crystal, symmetry, system, functional, remark, result
gas-phase dissociative ionization e⁻ + Ru(allyl)I(CO)2 → Ru(allyl)(CO)2 + I⁺ + 2 e⁻, -, -, ωB97M-V//ωB97X-D3(BJ), "not checked against measurements; includes a large, rough spin-orbit shift", thermochemical threshold at 0 K 12.37 eV
gas-phase dissociative electron attachment e⁻ + MgCl(SMe) → MgCl + SMe⁻, -, -, CCSD(T)//ωB97X-D3(BJ), not checked against measurements, thermochemical threshold at 0 K 1.40 eV
H-covered Si(111) with one adatom bound to each topmost Si, -, "etch step (*Si)3Si• + HCl(g) → (*Si)3SiCl + H(g) (the dangling bond taking Cl from HCl), 1.15 nm² cell", HSE06-D3(BJ)//r2SCAN+rVV10, "its k-points omit Γ, so the gap may be too wide", "computed Eg of the thin slab before reaction, surface states included 1.50 eV; energy of the highest occupied state of the initial slab, referenced to vacuum -5.30 eV; position of the slab's lowest empty level prior to reaction, with the vacuum level set to zero -3.80 eV; computed thin-slab band gap including surface states at the transition state 1.83 eV; computed Eg (thin slab with surface states, after the step, any gaseous product desorbed) 1.85 eV; highest occupied energy level of the slab relative to vacuum after the reaction step and removal of any gaseous product -5.50 eV"
amorphous SiO_x network with stoichiometry x = 1.5 (represented by Si44O66), -, "reaction Si-O + H2O → Si-OH + H-O of one molecule with one Si-O bond, at one 1.6 Å bond picked as typical, with the attacked Si bonded to 4 O, and the leaving O to 2 Si at an angle of 156° to the bond", PBE0-D3(BJ) on r2SCAN+rVV10 geometries, the same calculation in r2SCAN+rVV10 missed its lab check on reaction energies; the glass is a bond-switching model; the attacked bond doesn't fully break, product-state energy with the free molecule plus empty glass as the zero of energy (negative = more stable) 0.44 eV
surface-bound CH3O on the (111) facet of molybdenum, -, 1.2 nm² cell, rev-vdW-DF2, -, work function at a coverage of 6.7 per nm² 2.87 eV; average net Bader charge on each adsorbate at 6.7 nm^-2 -0.63 e; work function at a coverage of 8.3 per nm² 3.00 eV; average net Bader charge on each adsorbate at 8.3 nm^-2 -0.59 e; work function at a coverage of 10.0 per nm² 3.00 eV; average net Bader charge on each adsorbate at 10.0 nm^-2 -0.58 e
RuCl2(CO)3* + BH2* → RuCl(CO)3* + BH2Cl* on Ru(0001), -, -, rev-vdW-DF2, this method puts whole depositions too far uphill, ΔE_rxn (species adsorbed separately) -0.44 eV
"SiN:H (Si-rich, amorphous, H content 13 at.%, model Si52N56H16)", -, "reaction Si-N + HF → Si-F + H-N of one molecule with one Si-N bond, mean over 3 typical bonds", r2SCAN+rVV10, this method missed its lab check on reaction energies; the glass is a bond-switching model; many such bonds gave no path; at some sites the attacked bond doesn't fully break, product-state energy with the free molecule plus empty glass as the zero of energy (negative = more stable) 0.54 eV
amorphous In-Ga oxide (In:Ga = 3:1), -, "108 O atoms, defect-free, quenched sample 4", r2SCAN with semicore states, such values missed their lab check; a learned potential made the glass, mean absolute C_Q(¹⁷O) (all sites) 3.65 MHz; ⟨abs(C_Q)⟩ of ¹⁷O over the 50 sites with 3 metal–O bonds each 4.93 MHz; ⟨abs(C_Q)⟩ of ¹⁷O over the 57 sites with 4 metal–O bonds each 2.55 MHz
CoSi2, Fm-3m, "dissolved Sn, rich limits set by the pure elements or spontaneous vacancies, ignoring other compounds", RPBE on r2SCAN geometries, not checked against measurements, "activation energy for interstitial diffusion at equilibrium under Co-rich conditions, referenced to the most stable site 4.45 eV; activation energy for interstitial diffusion at equilibrium under Si-rich conditions, referenced to the most stable site 3.83 eV"
Sr-doped tetragonal (P42/nmc) HfO2 with Sr on 3.12% of cation sites and compensating vacancies on 1.56% of O sites, -, "clamped to the polar phase's (111) plane at +2% biaxial strain, in its own lowest orientation, one quasi-random Hf31SrO63 cell", r2SCAN+rVV10, "not checked against measurements; the tetragonal cell is distorted, and is tetragonal only on average", computed electronic band gap (counting any defect levels) 4.69 eV
second transition state in the aqueous cleavage of the Ge-Si bond of Ge(OSiH3)2(SiH3)-SiH3 (a cluster model of SiGe under its native oxide) by HF, -, "3 further explicit waters, etchant at 1 mol/L, associative path; at this point: Ge-Si breaks and H transfer", ωB97M-V/SMD//B3LYP-D4, -, WBI of the Ge–Si bond to the leaving group 0.17; partial charge on the central Ge from IAO population analysis 1.30 e; IAO charge on the leaving Si -0.20 e
α-cristobalite SiO2(101) with 4.9 single silanols per nm², -, "F atom (bonded to B; F-B 1.37 Å; one of 2 alike) of intact adsorbed BF3, coverage 0.61 per nm²", r2SCAN+rVV10, -, z − z(top heavy atom of the adsorbate-free surface) 1.1 Å